Computed values

* MgNi6Ge6 (P6/mmm): DFT-r2SCAN reflectance (450 nm) 40 %, reflectance (550 nm) 53 %, reflectance (633 nm) 55 %, reflectance (650 nm) 55 %
* Cs3CaHg2Cl9 (P-3m1): r2SCAN+rVV10 shifted to the HSE06 gap refractive index at long wavelengths 1.84, electronic permittivity 3.40, refractive index at 589 nm 1.91, birefringence at long wavelengths 0.017, birefringence at 589 nm 0.042, onset of direct absorption at 1 per μm 2.69 eV